{"compound": "CsB3S5", "space_group": "P1", "method": "PBEsol", "V/N [Å³ per atom]": 23.0}
{"compound": "RhPdAs", "space_group": "P4/nmm", "method": "HISS", "computed bandgap energy [eV]": 0.00}
{"compound": "VFe2Pd6", "space_group": "Fmmm", "method": "PBEsol", "remark": "doubtful", "cell parameter a [Å]": 3.834, "cell length b [Å]": 11.21, "c [Å]": 11.49, "calculated density [g/cc]": 10.77, "⟨dNN⟩ [Å]": 2.605, "shortest bond length from Pd to its first coordination sphere [Å]": 2.602}
{"compound": "C7H3IN4", "space_group": "P21", "system": "under an applied pressure of 4.5 GPa", "method": "r2SCAN+D3(BJ)", "computed bandgap energy [eV]": 2.25}
{"compound": "Ta4Fe5Ge", "space_group": "P4/mmm", "method": "LDA", "total magnetic moment per atom [μB per atom]": 0.37}
{"compound": "BaSrSnS4", "space_group": "I4mm", "method": "PBEsol", "hole effective mass (harmonic mean over directions) [m_e]": 0.798}
{"compound": "Nb8Au", "space_group": "I4/mmm", "method": "GFN1-xTB (tight binding)", "c44 [GPa]": 58.51, "νH": 0.350, "polycrystalline longitudinal sound velocity [km s⁻¹]": 4.092, "vt (polycrystal) [km s⁻¹]": 1.964, "elastic Debye temperature θD [K]": 250.6}
{"compound": "ordered Zr0.5Ti2.5S4", "space_group": "Cmmm", "system": "uniaxial strain ε = -3% along [001]", "method": "r²SCAN", "remark": "doubtful", "strain-induced change in total energy [meV/atom]": 7.620}
{"compound": "C6H2F4O2", "space_group": "P21/c", "system": "+3% (010) biaxial strain, out-of-plane dimension fixed", "method": "DD-RSH-CAM", "computed lowest direct bandgap [eV]": 6.729}
{"compound": "HfCoSi", "space_group": "Pnma", "system": "+1% biaxial strain in the (010) plane", "method": "r²SCAN", "V/N [Å³ per atom]": 14.3}
{"compound": "BaCa3Mg4P4H4", "space_group": "I4mm", "method": "PET-OMAD-S (machine-learned potential)", "V/N [Å³ per atom]": 18.0}
{"compound": "Cs2NaFeI6", "space_group": "P-3m1", "method": "PET-OMat-S (machine-learned potential)", "ΔHf [eV atom⁻¹]": -1.06}
{"compound": "TiSiO4", "space_group": "Cmmm", "method": "HSE06", "computed lowest direct bandgap [eV]": 2.674}
{"compound": "WMoO4", "space_group": "Amm2", "method": "r2SCAN+rVV10", "ΔHf [eV atom⁻¹]": -2.09}
{"compound": "Fe13Ni", "space_group": "Amm2", "system": "+1.5% biaxial strain in the (100) plane", "method": "r²SCAN", "remark": "doubtful: it relaxed to a cell whose proportions differ from the given one's by over 8%", "N(E) within ~0.4 eV of EF [states/eV per atom]": 0.773, "spin polarization near the Fermi level [%]": -65.69, "maximum local spin moment [Bohr magnetons]": 2.949, "strain-induced change in total energy [meV/atom]": 6.211, "mean biaxial stress (tension positive) [GPa]": 5.377}
{"compound": "Ba2SrCaSe3S", "space_group": "Pm", "method": "HSE06", "computed bandgap energy [eV]": 2.85}